DFT results

r²SCAN+U+rVV10 gives K₂AgNiBr₆ (I4/m) a 3p-projected electron count per K site in the occupied bands of 6.0, a band center ε_3p − EF of occupied K states of -12.59 eV, a 4d-projected electron count per Ag site in the occupied bands of 9.7, a band center ε_4d − EF of occupied Ag states of -3.53 eV, a 3d-projected electron count per Ni site in the occupied bands of 8.4 and a band center ε_3d − EF of occupied Ni states of -3.81 eV.